{"compound": "LaSbTe", "space_group": "P4/nmm", "system": "neutral native tellurium interstitial (Te_i), 24-atom cell", "method": "PBE+D3(BJ)", "remark": "doubtful", "density of states within about 0.4 eV of the Fermi energy [states/eV per atom]": 0.366}
{"compound": "Pt4GeSi3", "space_group": "Pm", "system": "neutral interstitial hydrogen (H_i), 32-atom cell", "method": "r2SCAN+D3(BJ)", "density of states within about 0.4 eV of the Fermi energy [states/eV per atom]": 0.247}
{"compound": "MoWTaSi6", "space_group": "Fmm2", "system": "neutral silicon vacancy (V_Si) (next to 1 Mo, 5 Si, 3 Ta and 1 W), 27-atom cell", "method": "rSCAN", "remark": "doubtful: the average over energy may be far from the value at the Fermi level itself, and can even change the other way", "density of states within about 0.4 eV of the Fermi energy [states/eV per atom]": 0.343}
{"compound": "Si3CGe2", "space_group": "P3m1", "system": "neutral silicon vacancy (V_Si) (next to 1 C), 24-atom cell", "method": "RPBE", "density of states within about 0.4 eV of the Fermi energy [states/eV per atom]": 0.230}
{"compound": "Ti2CN", "space_group": "Pmmn", "method": "AM05", "density of states within about 0.4 eV of the Fermi energy [states/eV per atom]": 0.299}
{"compound": "PdPtCo2Si2", "space_group": "P-4m2", "system": "indium atom occupying a palladium lattice site (In_Pd), 1 in 4", "method": "SCAN", "density of states within about 0.4 eV of the Fermi energy [states/eV per atom]": 0.348}
{"compound": "L12 MnPt3", "space_group": "Pm-3m", "system": "Cu substituting for Mn, 1 in 8", "method": "DFT-r2SCAN", "density of states within about 0.4 eV of the Fermi energy [states/eV per atom]": 0.737, "spin polarization P close to the Fermi level [%]": 10.25, "cell spin magnetic moment [μB]": 32.37, "highest spin moment of any atom [μB]": 4.086}
{"compound": "TiVSi4", "space_group": "C2", "system": "Mn substituting for Ti, 1 in 6", "method": "DFT-r2SCAN", "density of states within about 0.4 eV of the Fermi energy [states/eV per atom]": 0.395, "spin polarization P close to the Fermi level [%]": -4.66, "cell spin magnetic moment [μB]": 2.743, "highest spin moment of any atom [μB]": 2.628}
{"compound": "Pt2HfSeTe5", "space_group": "P3m1", "method": "PBE+D3(BJ)", "density of states within about 0.4 eV of the Fermi energy [states/eV per atom]": 0.323}
{"compound": "NbTiCN", "space_group": "P-6m2", "system": "neutral niobium vacancy (V_Nb) (next to 5 C), 36-atom cell", "method": "DFT-r2SCAN", "density of states within about 0.4 eV of the Fermi energy [states/eV per atom]": 0.386}
{"compound": "Hf3Zr2Sn", "space_group": "Pmm2", "system": "Pb substituting for Sn, 12.5% Pb", "method": "DFT-PBEsol", "density of states within about 0.4 eV of the Fermi energy [states/eV per atom]": 0.941}
{"compound": "TaAsO", "space_group": "P2_1/c", "method": "DFT-PBEsol", "density of states within about 0.4 eV of the Fermi energy [states/eV per atom]": 0.415}
{"compound": "SnGeSi", "space_group": "P3m1", "system": "neutral Si vacancy (next to 3 Si and 1 Sn), 24-atom cell", "method": "DFT-PBEsol", "density of states within about 0.4 eV of the Fermi energy [states/eV per atom]": 0.301}
{"compound": "anti-ThCr2Si2-type BiLa2O2", "method": "PBE+D3(BJ)", "density of states within about 0.4 eV of the Fermi energy [states/eV per atom]": 0.160}
{"compound": "Ga2PSb", "space_group": "P3m1", "method": "DFT-PBE", "density of states within about 0.4 eV of the Fermi energy [states/eV per atom]": 0.079}
{"compound": "AlTi4Si3", "space_group": "I4/mmm", "method": "DFT-r2SCAN", "density of states within about 0.4 eV of the Fermi energy [states/eV per atom]": 0.569}